- Fr$_2$MoCuI$_6$ [Fm$\bar{3}$m], under 1 GPa: r2SCAN+rVV10 (remark: not the ground state) largest on-site spin moment 2.540 μ_B
- Al$_3$PAsSb [C222], -2% axial strain in the [010] direction: PET-OMat-S (machine-learned potential) lattice thermal conductivity (κ$_{xx}$ + κ$_{yy}$ + κ$_{zz}$)/3 at 300 K 20.88 W m-1 K-1, κ$_l$,avg (300 K, no isotope scattering) 21.15 W m-1 K-1